Simulation summary

Me3In adsorbed on clean Au(111), molecularly adsorbed at 0.86 per nm² | r²SCAN+rVV10 (remark: the real surface's reconstruction is left out; at best metastable, as a reacted form is lower in r2SCAN+rVV10) | shortest bond length between an In atom of the adsorbate and an Au atom of the surface: 3.01 Å | maximum adsorption-induced In–C bond length change: 0.043 Å